Simulation summary

Q: What does HSE06 give for the $\mathrm{W_{Hf}}$ defect in baddeleyite-type HfO$_2$ (charge +1, spin 1/2, about C1 symmetry, nucleus: Hf with 7 O at 2.04 to 2.28 Å, 3.41 Å from the atom with the most spin) (remark: hardly checked against measurements for such a metal; the isotropic part lacks core polarization)?
A: The principal ¹⁷⁷Hf hyperfine value (smallest in size) is 6.29 MHz, the principal ¹⁷⁷Hf hyperfine value (middle in size) is 6.91 MHz and the principal ¹⁷⁷Hf hyperfine value (largest in size) is 8.57 MHz.